Formula, Space group, System, Theory, Remark, Result
one Re adatom on free-standing monolayer h-BN with a tetravacancy (one N and its three neighbours removed) whose 6 rim atoms each hold one H, -, -, HSE06+rVV10 on r2SCAN+rVV10 geometries, the same calculation in r2SCAN+rVV10 missed its lab check; a lower state that displaces an atom of the sheet isn't counted, "binding energy (at its deepest site, against the free atom, positive if bound) 0.28 eV; energy relative to an adatom on the pristine sheet (at its deepest site) -0.07 eV"
Na atom occupying an Ru site in amorphous Ru70Ta30, -, mean over sites, r2SCAN, not checked against measurements; a learned potential made the glass; only 1 site gave a value; sites were chosen for an easy hop of the host's atom, binding energy to a neighbouring Ru vacancy (positive if they attract) 0.44 eV; barrier to hop into a neighbouring Ru vacancy 0.36 eV
parallel-aligned van der Waals bilayer of WSi2N4 with an AbBcBbA bottom layer and a BcCaCcB top layer, -, "at -4% biaxial strain, sites lettered from the bottom, anions in capitals", rev-vdW-DF2 with spin-orbit coupling, not checked against measurements, valence band maximum relative to the vacuum above (at K) -5.574 eV; share of the valence band maximum on layer 1 from the bottom 100 %; share of the valence band maximum on layer 2 from the bottom 0.00 %; conduction band minimum relative to the vacuum above (at M) -3.238 eV; share of the conduction band minimum on layer 1 from the bottom 8 %; share of the conduction band minimum on layer 2 from the bottom 92 %
bulk PdCl2, Pnnm, etch reaction PdCl2(s) + 2 H2(g) → PdH2(g) + 2 HCl(g), RPBE//r2SCAN+rVV10, only r2SCAN+rVV10 has a lab check's verdict, overall reaction energy per atom removed 1.67 eV
In2O3 (amorphous), -, "In atom (with a share of the trapped electrons; neighbours O at 2.13, 2.23, 2.27 and 2.31 Å; nearest metal In at 2.85 Å; 1.89 Å from the defect) at an O vacancy holding one H (charge -1; as H on metal; the missing O was bonded to 3 In; nearest metals In at 1.7 Å, In at 1.9 Å, In at 2.2 Å, In at 3.3 Å and In at 3.7 Å)", r2SCAN, "a learned potential made the glass; the structure isn't a minimum in HSE06; it may ionize in a larger cell; metals trap two of the electrons, and in HSE06 such forms are almost never as stable as charge +1", gain of s electrons in the atom's sphere (relative to the same atom without the defect) 0.12
V solute at the Σ5(210)[001] STGB in fcc Cu, -, one solute atom per 0.86 nm², PBEsol, only its sign in r2SCAN was checked against measurements, Rice-Wang change in the work of separation per solute atom (negative if embrittling) (solute left where the cleavage finds it) 0.65 eV
interstitial O at the interfaces of SiO2 with both polar surfaces of 4H-SiC, -, "0.6 Å into the amorphous SiO2 from interface 2, the C face, (000-1), of 4H-SiC against SiO2, bonded to 2 Si at charge 0, bonded to 2 Si at charge -2", HSE06, one site in one model; its rebonding leaves an atom further out short of a bond; the defect moves or rebonds away from this site, "net spin moment (charge state -2) 0.00 μB; length of the O atom's shortest bond, to Si (charge state -2) 1.597 Å; intrinsic atomic orbital (IAO) charge of the O atom (charge state -2) -0.92 e"
MgCl2(10-14), -, "ligand transfer Cl* + CF3COOH → CF3COO* + HCl, which hands CF3COO to a top Mg atom (originally bonded to 5 Cl), 1.56 nm² cell", r2SCAN+rVV10, this method missed its lab check on barriers; a lower path may exist, "activation barrier (from the adsorbed state) 0.63 eV; transition-state energy (relative to the separated reactants) -0.41 eV; reverse barrier (from the adsorbed products) 0.08 eV; overall barrier (largest rise from any state to a later one, desorption included) 0.94 eV"
elementary step TaI5(ads) + H(ads) → TaI4(ads) + HI(ads) on Si-terminated TaSi2(10-12) at a precoverage of 13.8 H nm⁻², -, 1.53 nm² cell, r2SCAN+rVV10//rev-vdW-DF2, "the same calculation in rev-vdW-DF2 missed its lab check on clean surfaces' barriers; the surface itself rearranges; the layer rearranges into a higher form than its reference, and a lower one may exist; only an estimate, as no saddle converged", activation barrier from the separately adsorbed reactants 1.95 eV
Ni3Sn4, C2/m, "Ni3Sn4-type structure, axes b < c < a, β = 105°, in shear on (001) along [010], other stresses relaxed", r2SCAN, -, true shear stress (at 1.4% shear strain) 0.94 GPa; true shear stress (at 3.5% shear strain) 2.33 GPa; true shear stress (at 7% shear strain) 4.52 GPa; true shear stress (at 10.5% shear strain) 6.51 GPa; true shear stress (at 14% shear strain) 8.20 GPa; true shear stress (at 16.3% shear strain) 8.96 GPa
gaseous InH2(tBu), -, name: (tert-butyl)dihydridoindium, G0W0@ωB97X-D3(BJ)//ωB97X-D3(BJ), -, "binding energy of occupied level 1 (counted from the highest, with levels of like energy grouped) 8.7 eV"
α-quartz SiO2(0001) with 9.7 geminal silanols per nm², -, "reaction O-H* + InMe3 → O-InMe2* + CH4 (first ligand exchange), 1.44 nm² cell", transition-state theory on r2SCAN+rVV10, this method missed its lab check on barriers, "log10 of the rate constant of crossing the barrier in s⁻¹ (from the adsorbed state, 300 °C) 8.4; log10 of the rate constant of crossing the barrier in s⁻¹ (from the adsorbed state, 400 °C) 9.0"
planar-constrained hexagonal h-AlN with 8.33% of the cations replaced by Zn and 8.33% by Hf, -, "clamped to the wurtzite phase's (0001) plane at +2% biaxial strain, one quasi-random Al40Zn4Hf4N48 cell", HSE06 on r2SCAN+rVV10 geometries, not checked against measurements, highest filled level relative to the wurtzite film's (aligned at the anions) 0.75 eV; lowest empty level relative to the wurtzite film's (aligned at the anions) 0.39 eV
a-InGaZnO (In:Ga:Zn = 3:2:1), -, "O atom (bonded to 3 In and 1 Zn at 2.01 to 2.26 Å), defect-free, quenched sample 6", HSE06 on r2SCAN geometries, such values missed their lab check; a learned potential made the glass, quadrupole coupling C_Q of ¹⁷O 2.83 MHz
Na/Nb co-doped BaTiO3 perovskite (4 Na replacing Ba and 4 Nb replacing Ti per 8 f.u.), -, "one quasi-random cell, stress-free, space group Cc, pseudocubic axes a ≤ b ≤ c", PBEsol, the same calculation in PBEsol on the r2SCAN+rVV10 structure missed its lab check, optical permittivity along a 5.85; optical permittivity along b 5.64; optical permittivity along c 5.64
the gas-phase insertion Ti(CH3)2Cp2 + SiCl2 → Ti(SiCl2CH3)(CH3)Cp2, -, -, transition-state theory with Eckart tunneling on ωB97M-V//ωB97X-D3(BJ), "this method missed its lab check on rates; overstated, as the saddle lies below the reactants; may be far slower at low pressure", "log10 of the rate constant in cm³ molecule⁻¹ s⁻¹ (100 °C, high-pressure limit) -13.7; log10 of the rate constant in cm³ molecule⁻¹ s⁻¹ (200 °C, high-pressure limit) -14.1; log10 of the rate constant in cm³ molecule⁻¹ s⁻¹ (300 °C, high-pressure limit) -14.3; log10 of the rate constant in cm³ molecule⁻¹ s⁻¹ (400 °C, high-pressure limit) -14.4"
amorphous In-Ga oxide (In:Ga = 1:2), -, hydroxyl's H at an O vacancy holding two H (charge +2), r2SCAN, "such values missed their lab check, which had only other elements; a learned potential made the glass; some sites aren't minima in HSE06; some sites include a lasting rearrangement of the glass", size of the quadrupole coupling C_Q of ²H (mean over 8 sites) 0.245 MHz; size of the quadrupole coupling C_Q of ²H (lowest of 8 sites) 0.189 MHz; size of the quadrupole coupling C_Q of ²H (highest of 8 sites) 0.283 MHz; scatter (1σ) of the size of the quadrupole coupling C_Q of ²H (over 8 sites) 0.034 MHz
non-polar orthorhombic (Pbcn) HfO2 with La on 6.25% of the cation sites and compensating vacancies on 1.56% of the O sites, -, "clamped to the polar phase's (111) plane at +2% biaxial strain, in its own lowest orientation, one quasi-random Hf30La2O63 cell", r2SCAN+rVV10, -, volume per cation site 36.26 Å³; mean in-plane stress (positive if tensile) 3.3 GPa
a-InGaZnO (In:Ga:Zn = 5:1:6), -, "In atom (neighbours O at 2.12, 2.12, 2.20, 2.23, 2.27 and 2.30 Å; nearest metal Zn at 2.83 Å), defect-free, quenched sample 5", LAK ΔSCF on r2SCAN geometries, not checked against measurements; a learned potential made the glass, core-level In 3d binding-energy shift (relative to its element's mean in the defect-free film) -0.13 eV
the gas-phase ion-pair formation e⁻ + SeMe(NHtBu) → Se(NHtBu)⁺ + CH3⁻ + e⁻, -, -, CCSD(T)//ωB97X-D3(BJ), not checked against measurements, thermochemical threshold energy at 0 K 9.88 eV
carbon (C), Fd-3m, "Mg_C center, neutral, 2 unpaired electrons", r2SCAN, "rough, as its spin state depends on the k-points", distance from Mg to C (the nearest C) 1.83 Å; distance from Mg to C (the 2nd to 4th nearest C) 1.86 Å
Pb-doped BaTiO3 perovskite (4 Pb replacing Ba per 8 f.u.), -, "one quasi-random cell, stress-free", r2SCAN+rVV10, not checked against measurements, energy relative to 0.5 perovskite BaTiO3 + 0.5 perovskite PbTiO3 13.6 meV per formula unit
"Al(CH3)3/Br-covered γ-TiAl(110) (Al-terminated, 7.3 Br/nm²)", -, 1.37 nm² cell, rev-vdW-DF2, the surface itself rearranges; an adsorbed state may be short-lived; it may split as it lands; the layer has a lower arrangement that the search missed; may include a further rebuilding of the surface, shortest bond from adsorbate C to surface Al 2.05 Å; longest Al-C bond length within the adsorbate 2.33 Å
bare hexagonal La2O3(0001), -, "reacted SiH2Cl2 (split into ClH2Si (on La and O) and Cl (on La)), coverage 0.83 per nm²", r2SCAN on r2SCAN+rVV10 geometries, other products may be lower, shift of the vacuum level by the adsorbate (relative to the adsorbate-free surface) 0.63 eV
second transition state in the aqueous cleavage of the Si-H bond of Si(SiH3)3-H (a cluster model of silicon) by HF2⁻, -, "no further explicit waters, etchant at 1 mol/L, associative path; at this point: Si-H breaks and H transfer", B3LYP-D4/C-PCM, -, Si-H distance (bond to the leaving group) 2.096 Å; magnitude of the imaginary frequency 110 cm-1
the reaction SiH2I2* → SiHI2* + H* on Si-terminated C54-TiSi2(111) precovered with 8.8 Si per nm², -, 1.36 nm² cell, optB88-vdW//rev-vdW-DF2, not checked against measurements, reaction energy (each species adsorbed separately) -0.57 eV
atomic Cl adsorbed on Si-terminated Mo3Si(110) precovered with 3.7 PF3 per nm², -, 1.35 nm² cell, RPBE//rev-vdW-DF2, the same calculation in rev-vdW-DF2 missed its lab check on clean surfaces, adsorption energy (negative if bound) -2.62 eV; change in adsorption energy from the clean surface (positive if weaker) 0.26 eV
clean rutile GeO2(110), -, "ordered monolayer of the carboxylic acid C5H10O2 (R-COOH → RCOO* + H*, R = butyl, H* on a surface anion), 3.74 molecules per nm², 2 per cell", rev-vdW-DF2, this kind of calculation missed its lab check; sensitive to the slab's thickness; such tilts were far too large, mean tilt of the tails from the surface normal 56 degrees
"(001) face of monoclinic HfO2, reconstructed while bare and then modified by replacing O with 2 Br at 0.9 per nm²", -, "recoil ejection of Br from the surface, kick along the outward normal to the Br atom, which has 3 Br-Hf bonds to the surface and lies 0.69 Å below the highest atom, 1.06 nm² cell at 0 K", r2SCAN+rVV10 on r2SCAN geometries, not checked against measurements, frozen-atom removal energy (to take neutral Br far away with every atom frozen) 5.71 eV
bare m-ZrO2(-111) surface, -, "Si atom (in Br3Si; bonded to 3 Br, and to O of the surface) of reacted SiBr4 (split into Br3Si (on O and Zr) and Br (on Zr)), coverage 0.75 per nm²", HSE06 ΔSCF on r2SCAN+rVV10 geometries, "its lab check passed, but had no case like this; other products may be lower", "core-level Si 2p3/2 binding energy (from the vacuum level of the adsorbate-free surface, calibrated to one measured line) 108.64 eV"
"P-substituted CdTe (F-43m, 6.25% P occupancy on the Te site, 9.0×10²⁰ cm⁻³)", -, "periodic array of neutral dopants, at the undoped r2SCAN+rVV10 lattice, no spin-orbit coupling", HSE06 on r2SCAN geometries, not checked against measurements, Fermi level below the valence band edge (undoped host with as many holes in jellium) 0.209 eV
clean (1-102)-oriented α-Al2O3 surface, -, "F atom (bonded to Al of the surface; accepting an H bond from O) of reacted HF (split into F (on Al) and H (on O)), coverage 0.82 per nm²", r2SCAN+rVV10, other products may be lower, bond length F-Al (to the surface) 1.72 Å; hydrogen-bond length from H to its acceptor (accepted from O) 1.75 Å; height above the adsorbate-free surface's top heavy atom 1.4 Å